First-principles data

Task: estimate the HSE06 result for Pd_Au (7-fold site) in Au₃Sn₂Sb₂ (space group No. 12) (substitution level 1/12).
Answer: density of states N(E) averaged over approximately EF ± 0.4 eV 0.360 states/eV per atom

Task: estimate the r2SCAN result for neutral V_O in BiTeS₂O (space group No. 129) (40 atoms/cell).
Answer: density of states N(E) averaged over approximately EF ± 0.4 eV 0.179 states/eV per atom

Task: estimate the r2SCAN result for neutral I_Te in CoTeI (space group No. 59) (24 atoms/cell).
Answer: density of states N(E) averaged over approximately EF ± 0.4 eV 0.372 states/eV per atom, spin polarization near EF 12.23 %, net magnetic moment of the simulation cell (spin only) 1.884 μ_B and maximum site-projected spin moment 0.588 μ_B

Task: estimate the r2SCAN result for Mg_Pd (4-fold site) in dipalladium silicide (Pd₂Si) (space group No. 157) (substitution level 1/18).
Answer: density of states N(E) averaged over approximately EF ± 0.4 eV 0.165 states/eV per atom

Task: estimate the BEEF-vdW result for Hf₃ZrO (space group No. 166).
Answer: density of states N(E) averaged over approximately EF ± 0.4 eV 0.766 states/eV per atom

Task: estimate the r2SCAN result for a neutral As-on-P antisite in Hf4Sb2AsP (space group P-3m1) (32-atom cell).
Answer: density of states N(E) averaged over approximately EF ± 0.4 eV 0.247 states/eV per atom

Task: estimate the r2SCAN result for a neutral Sn vacancy (6-fold site) in Co3Sn2 (space group R-3m) (30-atom cell).
Answer: density of states N(E) averaged over approximately EF ± 0.4 eV 0.637 states/eV per atom, spin polarization near EF -34.50 %, net magnetic moment of the simulation cell (spin only) 26.99 μ_B and maximum site-projected spin moment 1.621 μ_B

Task: estimate the r2SCAN+rVV10 result for TiMnCo₄ (space group No. 216) (remark: doubtful).
Answer: density of states N(E) averaged over approximately EF ± 0.4 eV 0.881 states/eV per atom, spin polarization near EF -52.13 % and maximum site-projected spin moment 3.755 μ_B

Q: What does PBEsol give for Ba₃Nb₂TiO₉ (space group No. 164)?
A: The density of states N(E) averaged over approximately EF ± 0.4 eV is 0.229 states/eV per atom.

Task: estimate the HSE06 result for Sb_Zr in AlB2-type zirconium boride (12.5% Sb substitution).
Answer: density of states N(E) averaged over approximately EF ± 0.4 eV 0.137 states/eV per atom

Task: estimate the LDA result for A15 trichromium silicide.
Answer: density of states N(E) averaged over approximately EF ± 0.4 eV 0.681 states/eV per atom

Task: estimate the SCAN+rVV10 result for Zr_Hf (6-fold site) in Hf₁₀VSnSb₄ (space group No. 5) (substitution level 1/20).
Answer: density of states N(E) averaged over approximately EF ± 0.4 eV 0.760 states/eV per atom

Task: estimate the r2SCAN+SOC result for neutral V_Cu in Ti₄Rh₅Cu (space group No. 123) (40 atoms/cell).
Answer: density of states N(E) averaged over approximately EF ± 0.4 eV 0.817 states/eV per atom

Task: estimate the r2SCAN result for Pd substituting for Pt in BaPt4Ge12 (space group Im-3) (1 in 8).
Answer: density of states N(E) averaged over approximately EF ± 0.4 eV 0.474 states/eV per atom

Task: estimate the PBEsol result for AgAuSn₂Sb₂ (space group No. 29).
Answer: density of states N(E) averaged over approximately EF ± 0.4 eV 0.369 states/eV per atom

Task: estimate the r2SCAN result for neutral V_La (next to 2 O) in La₄In₂O (space group No. 139) (35 atoms/cell).
Answer: density of states N(E) averaged over approximately EF ± 0.4 eV 0.783 states/eV per atom

Task: estimate the r2SCAN result for Co₂Al₅ (space group No. 194).
Answer: density of states N(E) averaged over approximately EF ± 0.4 eV 0.256 states/eV per atom

Q: What does vdW-DF3-opt2 give for Tl_In in SrPt₄In (space group No. 216) (substitution level 1/4)?
A: The density of states N(E) averaged over approximately EF ± 0.4 eV is 0.393 states/eV per atom.

Task: estimate the AM05 result for MgCu₅ (space group No. 216).
Answer: density of states N(E) averaged over approximately EF ± 0.4 eV 0.357 states/eV per atom

Q: What does mTASK give for CdHgS₂ (space group No. 123)?
A: The density of states N(E) averaged over approximately EF ± 0.4 eV is 0.190 states/eV per atom.

Q: What does r2SCAN give for neutral Te_Y in YTe₂ (space group No. 129) (24 atoms/cell) (remark: doubtful: the cell's symmetry or starting geometry may have kept it from a lower structure)?
A: The density of states N(E) averaged over approximately EF ± 0.4 eV is 0.310 states/eV per atom.

Q: What does PBEsol give for neutral V_Si in RuCo₃Si₄ (space group No. 123) (32 atoms/cell)?
A: The density of states N(E) averaged over approximately EF ± 0.4 eV is 0.575 states/eV per atom, the spin polarization near EF is -3.74 %, the net magnetic moment of the simulation cell (spin only) is 3.532 μ_B and the maximum site-projected spin moment is 0.508 μ_B.

Q: What does OFR2 give for W_Fe in FePt₃ (space group No. 123) (substitution level 1/8)?
A: The density of states N(E) averaged over approximately EF ± 0.4 eV is 0.848 states/eV per atom, the spin polarization near EF is -4.68 %, the net magnetic moment of the simulation cell (spin only) is 4.798 μ_B and the maximum site-projected spin moment is 3.379 μ_B.

Q: What does PBEsol give for Al substituting for In in UIn3 (space group Pm-3m) (1 in 24)?
A: The density of states N(E) averaged over approximately EF ± 0.4 eV is 1.470 states/eV per atom and the net magnetic moment of the simulation cell (spin only) is 0.000 μ_B.